| Crystal | Space group | System | Theory | Remark | Result |
|---|---|---|---|---|---|
| (101)-oriented α-cristobalite SiO$_{2}$ with a single-silanol surface concentration of 4.9 × 10¹⁴ cm⁻² | - | N atom (in C4H11N2Sb; bonded to 2 C and Sb; accepting an H bond from O) of the adsorbed product of the step O-Sb(NMe2)2* + H → O-Sb(NMe2)(NMeCH2)* + H2 (earlier: Sb(NMe2)3 binds at O-H and loses NMe2 as HNMe2), adsorbate coverage of 0.61 per nm² | r2SCAN ΔSCF on r2SCAN+rVV10 geometries | not checked against measurements; the product may have lower forms | initial-state part of the N 1s shift (relative to N bonded to 2 C and Sb in gaseous Sb(NMe2)3) 1.40 eV |
| Pca2₁ HfO$_{2}$ with Ba on 6.25% and Ta on 12.5% of the cation sites | - | no applied stress, one quasirandom Hf$_{26}$Ta$_{4}$Ba$_{2}$O$_{64}$ supercell, lowest-energy route found for polarity inversion of 32 f.u., path unconstrained | r2SCAN+rVV10 | - | volume per cation site at the transition state 34.19 Å3; calculated energy gap (at the transition state) 3.90 eV |
| bilayer of GaSe-type Ga2SSe (S-Ga-Ga-Se from the bottom) midway between AbbA BaaB and AbbA CbbC stacking | - | stacking written from the bottom layer up, anion sites capitalized | HSE06-D3(BJ) on r2SCAN+rVV10 geometries | not checked against measurements; sensitive to the layer spacing, which this method didn't relax | total energy relative to AbbA BaaB stacking 17.67 meV per unit cell |
| individual platinum adatom on the surface of monolayer 1T-HfS$_{2}$ | - | - | DFT (PBEsol) | the same calculation in r2SCAN+rVV10 missed its lab check on metal adatoms | energy of adsorption from the free atom (negative for stable adsorption) -5.355 eV |
| zircon (ZrSiO$_{4}$) | - | La–La complex (La$_{\mathrm{Zr}}$–La$_{\mathrm{Zr}}$), charge +2, spin 2, about C2 symmetry, nucleus: O with 1 Si at 1.66 Å, 1 Zr at 2.15 Å and 1 La at 2.73 Å, 5.14 Å from the atom with the most spin, mean of 2 alike | PBEsol on HSE06 geometries | the defect's images may have set the spin's place | isotropic part of the ¹⁷O hyperfine tensor -8.93 MHz; ¹⁷O anisotropic HFCC A$_{aniso}$ (A∥ = A$_{iso}$ + 2A_aniso) -13.8 MHz; oxygen-17 quadrupole coupling constant (QCC) -4.94 MHz; net spin within the atom's Voronoi cell 0.365 electrons |
| Si–H bond of SiH$_{2}$(CH$_{3}$)–H, a cluster model of hydrogen-rich SiC or SiCO, cleaved by HF$_{2}$⁻ in water | - | 3 extra explicit H2O, [etchant] = 1 M, associative pathway | PBE0-D3(BJ)/SMD//B3LYP-D4 | this method missed its lab check | ΔG of the reactant complex vs. separated reactants (25 °C) 27.6 kJ/mol; relative Gibbs energy of TS1 (Si-F formation, 25 °C, separated reactants taken as zero) 83.7 kJ/mol; ΔG(separated reactants → intermediate adduct) at 25 °C 78.1 kJ/mol; product-complex free energy at 25 °C, referenced to the free reactants -38.2 kJ/mol |
| H$_{2}$O* → OH* + H* on Ru(0001) with 0.6 p-cymene molecules per nm² preadsorbed | - | 1.59 nm² cell, cymene: p-cymene | harmonic transition-state theory on optB88-vdW//rev-vdW-DF2 | the same calculation in rev-vdW-DF2 missed its lab check on clean surfaces' barriers | decadic logarithm of the forward rate coefficient in s⁻¹ at 200 °C 7.3; decadic logarithm of the forward rate coefficient in s⁻¹ at 300 °C 8.1; decadic logarithm of the forward rate coefficient in s⁻¹ at 400 °C 8.8; log10 of the reverse rate coefficient in s⁻¹ per surface site at 300 °C, for unit coverages of the reacting species 4.2 |
| rutile tin(IV) oxide | - | Zn–Ga complex (Zn$_{\mathrm{Sn}}$–Ga$_{\mathrm{Sn}}$), charge -2, spin 1/2, about Cs symmetry, nucleus: Ga with 6 O at 1.93 to 2.09 Å, part of the defect, 2.09 Å from the atom with the most spin | hybrid DFT (HSE06) | - | e²qQ/h for ⁶⁹Ga -8.30 MHz; nuclear quadrupole coupling asymmetry η 0.87; net spin within the atom's Voronoi cell -0.007 electrons; integrated s spin density inside the atomic PAW sphere -0.003 electrons; p-projected spin magnetization within the atom's PAW sphere -0.006 electrons; d-orbital spin population in the atom's PAW sphere -0.001 electrons |
| the reaction Ru(acac)3* + H* → Ru(acac)2* + Hacac* on Al/Ru-terminated RuAl(110) | - | Hacac: acetylacetone (enol), acac: acetylacetonate | harmonic transition-state theory on RPBE//rev-vdW-DF2 | the path may rise further; the barrier may be far too high, as the path may not begin at the reactant's lowest pose; only an estimate, as no saddle converged | log10 of the site-normalized forward rate constant in s⁻¹ at unit coverages, 200 °C -11.7; log10 of the site-normalized forward rate constant in s⁻¹ at unit coverages, 300 °C -7.7; log10 of the site-normalized forward rate constant in s⁻¹ at unit coverages, 400 °C -4.8; log10 of the reverse rate coefficient in s⁻¹ per surface site at 300 °C, for unit coverages of the reacting species -3.6 |
| amorphous HfO2 on amorphous InGaZn4O7 | - | Hf atom (bonded to 7 O at 1.96 to 2.43 Å; 1.9 Å from the defect's centre; 4.8 Å into the amorphous HfO2 from the interface) at an O vacancy (charge +2; 3.7 Å into the amorphous HfO2 from the interface) in a stack | r2SCAN ΔSCF on HSE06 geometries | atoms' shifts narrowly missed their lab check; one small model of the interface; includes a wider rearrangement of the stack; atoms move off their sites; the defect has rebonded away from its first site; the frozen core made Hf's shifts 21% too large in test molecules | Hf 4f core-electron binding energy shift (ΔCEBE), zeroed at the interior average of the amorphous HfO$_{2}$ film without the defect 0.56 eV |
| GaN(0001) with H background coverage around the reaction site | - | reaction H2O(g) + C2H5* → OH* + C2H6(g) (exchange with a surface group; the molecule's H atom bonds to the surface group's C atom, and the rest of the molecule stays on the surface) at a surface Ga atom, 0.75 ML H coverage, H on an adjacent Ga, 1.05 nm² surface cell | r2SCAN+rVV10 | not checked against measurements | E$_{ads}$ before reaction (negative = bound) -1.40 eV; reaction energy from separated reactants to separated products -0.55 eV; reaction energy ΔE, separated reactants → adsorbed products (before desorption) -1.06 eV; E$_{des}$ (product) 0.51 eV |
| ordered Hf$_{0.5}$Zr$_{0.5}$O$_{2}$ | #7 | H–Sc complex (H$_{\mathrm{i}}$–Sc$_{\mathrm{Hf}}$), ordered alloy, lowest-energy configuration for each charge state | DFT (r2SCAN) | not checked against measurements | relaxation volume of the defect with charge 0 1.6 Å3; formation energy sensitivity to equibiaxial tensile strain in the (001) plane for the defect with charge 0, ∂E$_{form}$/∂ε -13 meV/%; strain derivative of the defect formation energy under uniaxial tension along [100], charge state 0 -4 meV/% |